{"formula": "monoclinic zirconium oxide", "case": "La at the Zr position neighboring La at the Zr position, charge -1, spin 1/2, about C1 symmetry, nucleus: Zr with 7 O at 2.07 to 2.20 Å, 2.18 Å from the atom with the most spin", "xc": "DD-PBE0 on HSE06 geometries", "remark": "this charge is never the stable one; the isotropic part lacks core polarization", "⁹¹Zr anisotropic hyperfine coupling constant b (A∥ = a + 2b) [MHz]": -0.58}